DFT-r2SCAN predicts that SrCuS2O6 (P21) has a volume of 14 Å³ per atom.

r2SCAN+rVV10 predicts that TlHg$_3$O$_2$F$_3$ (P6$_3$mc, hexagonal) has a density of 10.14 g/cm³ and a cohesive energy of 2.55 eV/atom.

DFT-PBEsol predicts that the (0 0 1) BaCoZnAs$_2$ surface (I$\bar{4}$m2, tetragonal) has a work function of 1.5 eV.

DFT-r2SCAN gives TiRu$_2$O$_6$ (P2$_1$/c, monoclinic) a volume of 10 Å³ per atom.

DFT-r2SCAN predicts that Si$_3$B$_{10}$C (Cm, monoclinic) has a net moment of 0.0 μB per atom.

r2SCAN+U gives Ti$_2$RuO$_5$ (Pmmm, orthorhombic) (remark: the magnetic order is undecided) a net moment of 0.2 μB per atom.

r2SCAN+rVV10 gives Y$_2$Rh$_3$AuHg$_2$ (P$\bar{4}$m2, tetragonal) a shear modulus of 46 GPa and a Young's modulus of 124 GPa.

r2SCAN+rVV10 gives BiScTe3 (R3m) a net moment of 0.0 μB per atom.

DFT-r2SCAN gives CoIrZn$_2$ (I4/mmm, tetragonal) a net moment of 0.0 μB per atom.

DFT-r2SCAN predicts that La2HfO4 (R-3m) has a largest atomic moment of 0.28 μB, a magnetisation of 0.00 T, a size of the spin polarisation at Fermi level of 0.00 % and a lead of parallel spins over the best other order of -40 meV per magnetic atom.

DFT-PBEsol predicts that Nb2MnBe2Al (Cmcm) has a shear modulus of 98 GPa and a Young's modulus of 245 GPa.

r2SCAN+U gives ordered Ga$_{0.5}$Al$_{1.5}$O$_3$ (P321, trigonal) an energy of formation of -3.0 eV per atom.